Calculated properties

an adatom of S on free-standing monolayer 1T-ZrS2 | dielectric-dependent range-separated hybrid r2SCAN (remark: such values missed their lab check) | transition level above valence band (+2/0): 0.66 eV | transition level below conduction band (+2/0): 2.19 eV | transition level relative to the vacuum level (+2/0): -6.84 eV | transition level above valence band (0/-2): 2.30 eV | transition level below conduction band (0/-2): 0.56 eV | transition level relative to the vacuum level (0/-2): -5.21 eV